Relaxed structures from a DFT study of the recoil ejection of F from the surface of a monolayer of MoS2, then modified (added F: 2.9 per nm²)

They can include metastable forms, forms that only their symmetry keeps from distorting, and reference structures, such as a clean host or a free molecule. Many lattices were held, and may come from another functional. Learned potentials proposed many of the starting structures, and made any amorphous part.

A slab (4 F, 16 Mo and 32 S atoms), relaxed in r2SCAN:
52
Lattice="12.6927 0 0 -6.3464 10.9922 0 0 0 21" pbc="T T F"
S -1.652 6.359 1.944
S 1.631 6.471 1.94
S -0.153 9.069 1.852
S 1.596 0.942 2.005
S 4.792 0.917 2.009
S 11.103 0.898 2.018
S 6.355 3.631 2.033
S 9.51 3.604 2.021
S 0.017 3.674 1.991
S 3.189 3.685 1.995
S 4.794 6.379 1.958
S 7.925 6.376 1.971
S -3.208 9.159 1.972
S 3.156 9.172 2.012
S 6.342 9.193 1.986
S 7.904 0.739 2.247
Mo -0.076 7.371 3.432
Mo -1.583 4.572 3.539
Mo 1.604 4.632 3.534
Mo -3.199 7.311 3.523
Mo 6.356 7.324 3.525
Mo 3.282 7.4 3.451
Mo -4.764 10.084 3.547
Mo -1.625 10.058 3.533
Mo 0.008 1.845 3.569
Mo 6.363 1.832 3.609
Mo 9.551 1.798 3.619
Mo 3.186 1.854 3.562
Mo 4.764 4.585 3.57
Mo 7.937 4.566 3.572
Mo 4.782 10.081 3.551
F 3.411 9.041 4.768
S 1.614 6.57 4.994
S -0.029 9.139 4.981
S 1.602 0.928 5.111
S 4.759 0.886 5.11
S 11.146 0.88 5.148
S 0.028 3.712 5.101
S 3.159 3.707 5.116
S 6.346 3.679 5.142
S 9.55 3.675 5.12
S -1.585 6.421 5.064
S 4.765 6.449 5.087
S 7.927 6.416 5.107
S -3.195 9.142 5.089
S 6.349 9.151 5.098
S 7.982 0.843 5.191
F 2.801 10.2 7.32
Mo 8.188 0.806 7.554
F 8.174 2.692 7.583
S 6.222 0.303 8.036
F 9.212 1.006 9.121
